Crystal & Symmetry & System & Theory & Remark & Specific surface energy [J/m²] \\
\hline
Pr₄Mn₈GeSi₃C₄ & Pm & (221̄)-oriented surface & DFT-r2SCAN & - & 1.31 \\
GaVO₄ & P3₁21 & (011̄1)-oriented surface & DFT-r2SCAN & - & 0.85 \\
WC-type TaN & - & (112̄0)-oriented surface & DFT-r2SCAN & - & 3.48 \\
NaSrMgBiSe & P4/nmm & (001)-oriented surface & r2SCAN+rVV10 & - & 0.37 \\
AgHg₂InTe₄ & Pmn2₁ & (100)-oriented surface & r2SCAN+rVV10 & - & 0.29 \\
CoBr₂ & Pna2₁ & (110)-oriented surface & DFT-r2SCAN & - & 0.30 \\
cubic PbTiO₃ & - & (211)-oriented surface & DFT-r2SCAN & - & 0.85 \\
AgGaS₂ & P2₁/c & (010)-oriented surface & DFT-r2SCAN & - & 0.33 \\
LiGaO2 & Pna21 & (011) surface & DFT-r2SCAN & - & 1.46 \\
orthorhombic ZnSiN2 & Pna21 & (210) surface & DFT-r2SCAN & may be polar & 2.31 \\
beta-AgBiSe₂ & - & (0001)-oriented surface & r2SCAN+rVV10 & - & 0.56 \\
LuFe₄Si₂ & Pnnm & (110)-oriented surface & DFT-r2SCAN & - & 2.12 \\
Zr₄PtSi₄ & C2/m & (101̄)-oriented surface & DFT-r2SCAN & - & 2.06 \\
HfTi2 & P6/mmm & (11-21) surface & DFT-r2SCAN & - & 2.17 \\
Fe₅Al₄ & I4/mmm & (110)-oriented surface & DFT-r2SCAN & - & 1.66 \\
claudetite I (As₂O₃) & - & (010)-oriented surface & r2SCAN+rVV10 & - & 0.16 \\